DFT-PBEsol predicts that the neutral Si vacancy (site 7 of 10) in GeSi5 in P3m1, trigonal (36-atom supercell) (remark: doubtful) has a total spin moment m_s of the cell of 0.222 Bohr magnetons and a largest on-site spin moment of 0.035 Bohr magnetons.
RPBE gives a Sb-on-Zr substitution (site 1 of 2) in ordered Hf0.25Zr0.75O2 in Pmm2, orthorhombic (1-in-6 replacement) a total spin moment m_s of the cell of 0.985 Bohr magnetons and a largest on-site spin moment of 0.224 Bohr magnetons.
DFT-PBEsol predicts that a neutral N interstitial in YSc3AlN5 in Cm (30-atom cell) (remark: doubtful) has a total spin moment m_s of the cell of 0.262 Bohr magnetons and a largest on-site spin moment of 0.046 Bohr magnetons.
DFT-PBEsol gives a N-on-O substitution (site 3 of 5) in silica (SiO2) in C2, monoclinic (1-in-16 replacement) a total spin moment m_s of the cell of 1 Bohr magnetons and a largest on-site spin moment of 0.537 Bohr magnetons.
DFT-PBE gives a neutral Li-on-Cu antisite in Li2CuO2 in Immm (25-atom cell) a total spin moment m_s of the cell of 2.981 Bohr magnetons and a largest on-site spin moment of 0.466 Bohr magnetons.
DFT-r2SCAN gives a Ga-on-C substitution (site 2 of 2) in GeC3O8 in C2, monoclinic (1-in-6 replacement) a total spin moment m_s of the cell of 1 Bohr magnetons and a largest on-site spin moment of 0.169 Bohr magnetons.
revPBE gives the neutral C vacancy (next to 3 Al and 1 V) in AlVC2 in P63mc, hexagonal (32-atom supercell) (remark: doubtful) a total spin moment m_s of the cell of 0.492 Bohr magnetons and a largest on-site spin moment of 0.221 Bohr magnetons.
DFT-PBEsol predicts that a N-on-O substitution (next to 1 Ta) in Sr4AlTaO8 in C2/m, monoclinic (12.5% N substitution) has a total spin moment m_s of the cell of 1 Bohr magnetons and a largest on-site spin moment of 0.560 Bohr magnetons.
DFT-PBE gives the neutral Hg vacancy in ordered Cd0.5Hg0.5Te in R3m, rhombohedral (28-atom supercell) (remark: doubtful) a total spin moment m_s of the cell of 0.011 Bohr magnetons.
DFT-r2SCAN predicts that the neutral N vacancy in sodium nitrite (NaNO2) in Imm2, orthorhombic (32-atom supercell) has a total spin moment m_s of the cell of 1 Bohr magnetons and a largest on-site spin moment of 0.439 Bohr magnetons.
r²SCAN+D4 predicts that the neutral N vacancy (site 7 of 8) in Al3B5N8 in Cm, monoclinic (32-atom supercell) (remark: doubtful) has a total spin moment m_s of the cell of 0.195 Bohr magnetons and a largest on-site spin moment of 0.057 Bohr magnetons.
DFT-r2SCAN predicts that a B-on-C substitution in zinc-blende titanium carbide in F-43m, cubic (1-in-16 replacement) has a total spin moment m_s of the cell of 0.995 Bohr magnetons and a largest on-site spin moment of 0.210 Bohr magnetons.
DFT-PBEsol predicts that a neutral Cl vacancy (4-fold site) in cotunnite (PbCl2) in Pnma (24-atom cell) has a total spin moment m_s of the cell of 1 Bohr magnetons and a largest on-site spin moment of 0.120 Bohr magnetons.
r²SCAN+rVV10 predicts that Pb substituting for Ag in AgCrSe2 in R3m (under +1% of biaxial strain in the (0001) plane, 1 in 7) has a total spin moment m_s of the cell of 22 Bohr magnetons and a largest on-site spin moment of 3.144 Bohr magnetons.
optB88-vdW gives the neutral Rb vacancy in rock-salt rubidium bromide in Fm-3m, cubic (32-atom supercell) (remark: doubtful) a total spin moment m_s of the cell of 0.917 Bohr magnetons.
vdW-DF2 gives a neutral F interstitial in HInO2 in Pmn21, orthorhombic (32-atom supercell) a total spin moment m_s of the cell of 1 Bohr magnetons and a largest on-site spin moment of 0.310 Bohr magnetons.
PBE+D3 gives a neutral Ga-on-Sb antisite (site 1 of 6) in Ga2AlSb3 in P3m1 (36-atom cell) (remark: doubtful: the moment doesn't fit the electron count, so bands are partly filled on this k-mesh) a total spin moment m_s of the cell of 0.624 Bohr magnetons and a largest on-site spin moment of 0.107 Bohr magnetons.
DFT-PBEsol predicts that a neutral As vacancy (next to 3 Al and 1 In) in InGaAlAs3 in P3m1 (24-atom cell) (remark: doubtful: the moment doesn't fit the electron count, so bands are partly filled on this k-mesh) has a total spin moment m_s of the cell of 0.562 Bohr magnetons and a largest on-site spin moment of 0.031 Bohr magnetons.
DFT (LDA) gives the neutral P vacancy (next to 3 Al and 1 Ga) in ordered Ga0.2Al0.8P in Imm2, orthorhombic (30-atom supercell) (remark: doubtful: the moment doesn't fit the electron count, so bands are partly filled on this k-mesh) a total spin moment m_s of the cell of 0.886 Bohr magnetons and a largest on-site spin moment of 0.214 Bohr magnetons.
DFT-PBE gives a neutral Ga-on-Sb antisite in ordered In0.5Ga0.5P0.75Sb0.25 in Cmm2, orthorhombic (32-atom supercell) a total spin moment m_s of the cell of 0.001 Bohr magnetons and a largest on-site spin moment of 0.000 Bohr magnetons.
DFT-PBE gives an O-on-N substitution (next to 3 Ge) in ordered Ge1.5Si1.5N4 in R3, rhombohedral (1-in-16 replacement) (remark: doubtful) a total spin moment m_s of the cell of 0.407 Bohr magnetons and a largest on-site spin moment of 0.029 Bohr magnetons.
AM05 gives a N-on-C substitution (site 1 of 4) in 8H-silicon carbide (12.5% N substitution) (remark: doubtful) a total spin moment m_s of the cell of 0.154 Bohr magnetons and a largest on-site spin moment of 0.027 Bohr magnetons.
BLYP predicts that a Bi-on-Mg substitution (site 1 of 2) in ordered MgSn0.5Si0.5N2 in I-4, tetragonal (1-in-8 replacement) (remark: doubtful) has a total spin moment m_s of the cell of 0.154 Bohr magnetons and a largest on-site spin moment of 0.056 Bohr magnetons.
mBJ gives an O-on-N substitution (site 2 of 4) in germanium nitride (Ge3N4) in P31c, trigonal (1-in-16 replacement) (remark: doubtful) a total spin moment m_s of the cell of 0.337 Bohr magnetons and a largest on-site spin moment of 0.046 Bohr magnetons.
DFT-PBEsol gives the neutral Sc vacancy in rock-salt scandium nitride in Fm-3m, cubic (32-atom supercell) (remark: doubtful: the moment doesn't fit the electron count, so bands are partly filled on this k-mesh) a total spin moment m_s of the cell of 0.892 Bohr magnetons and a largest on-site spin moment of 0.093 Bohr magnetons.
rVV10 gives a Fe-on-Cr substitution in WCr2P3 in P-6m2, hexagonal (1-in-8 replacement) (remark: doubtful) a total spin moment m_s of the cell of 2.061 Bohr magnetons.
DFT-PBEsol predicts that a neutral Si vacancy (site 2 of 2) in Si3GeO8 in C2 (48-atom cell) has a total spin moment m_s of the cell of 4 Bohr magnetons and a largest on-site spin moment of 0.699 Bohr magnetons.
DFT-PBEsol predicts that a neutral Zn vacancy (site 2 of 2) in MgZn2O3 in P3m1 (under +0.75% of biaxial strain in the (0001) plane ({111} on the underlying cubic axes), 24-atom cell) has a total spin moment m_s of the cell of 2 Bohr magnetons and a largest on-site spin moment of 0.270 Bohr magnetons.
DFT-PBEsol predicts that the neutral Li self-interstitial in lithium zinc thiophosphate (LiZnPS4) in I-4, tetragonal (35-atom supercell) (remark: doubtful) has a total spin moment m_s of the cell of 0.477 Bohr magnetons and a largest on-site spin moment of 0.017 Bohr magnetons.
DFT-PBEsol gives the neutral Sc self-interstitial in monoclinic wolframite scandium niobate (24-atom supercell) a total spin moment m_s of the cell of 1 Bohr magnetons and a largest on-site spin moment of 0.177 Bohr magnetons.
LDA+U predicts that a Fe-on-Ga substitution (site 1 of 4) in delta-gallium selenide in P63mc, hexagonal (4.17% Fe substitution) (remark: doubtful: the moment doesn't fit the electron count, so bands are partly filled on this k-mesh) has a total spin moment m_s of the cell of 4.872 Bohr magnetons and a largest on-site spin moment of 3.639 Bohr magnetons.
DFT-PBE predicts that a N-on-C substitution (site 5 of 5) in Hf2Si3C5 in P3m1, trigonal (1-in-15 replacement) (remark: doubtful) has a total spin moment m_s of the cell of 0.000 Bohr magnetons and a largest on-site spin moment of 0.000 Bohr magnetons.